Simulation summary

Calculations on AgCoS2O8 (space group C2/m, #12) with r²SCAN+U yield an average Bader charge of Ag of 1.15 e, an average Bader charge of Co of 1.56 e, an average Bader charge of S of 4.09 e and an average Bader charge of O of -1.36 e.